| compound | symmetry | case | method | result |
|---|---|---|---|---|
| monoclinic PbOF | P2/c, monoclinic | - | optB86b-vdW | V/N 16 Å3/atom |
| rhombohedral V<sub>2</sub>CN | R-3m, rhombohedral | - | r²SCAN+rVV10 | formation energy per atom -0.9 eV/atom |
| tetragonal CaRh<sub>2</sub>Si<sub>2</sub>(001) slab | I4/mmm, tetragonal | - | r2SCAN | surface formation energy 1.3 J m⁻² |
| rhombohedral LuSc<sub>3</sub>N<sub>4</sub> | R-3m, rhombohedral | - | HSE06 | calculated bandgap energy 0.9 eV |
| BiTe2 | C2/m | - | r²SCAN+rVV10 | ρ<sub>calc</sub> 7.32 g cm⁻³; energy relative to competing phases 104 meV per atom; cohesive energy 2.64 eV/atom; Fermi-level density of states 0.21 per eV per atom |
| tetragonal TmRuSi(001) slab | P4/nmm, tetragonal | - | PET-MAD, on a structure that it relaxed and DFT didn't | E<sub>ads</sub>(CO) from MLIP relaxation -1.61 eV |
| tetragonal Ta<sub>9</sub>O<sub>21</sub>(AsO<sub>4</sub>) | I-4, tetragonal | - | an optimally tuned hybrid with spin-orbit coupling | calculated bandgap energy 5.0 eV |
| Si: the Si(001) surface with 1 Cl, 1 Ge and 3 Si added, structure 88eeab | - | - | PBEsol | energy change from the start -0.37 eV |
| tetragonal CuBe<sub>2</sub>AlTe<sub>4</sub> | P-42m, tetragonal | - | r²SCAN+rVV10 | ρ<sub>calc</sub> 5.20 g cm⁻³; energy relative to competing phases 22 meV per atom; cohesive energy 3.62 eV/atom |
| cubic antiperovskite lithium oxide bromide | - | - | evGW0 from r²SCAN | E<sub>g</sub>^dir (evGW₀) 7.41 eV |
| tetragonal KIr<sub>2</sub>B<sub>2</sub>(001) slab | I4/mmm, tetragonal | alternative termination | r2SCAN | surface formation energy 0.7 J m⁻² |
| CuBe2GaTe4 | I-4 | - | HSE06+D3 | magnetization M 0.0 μ_B/atom |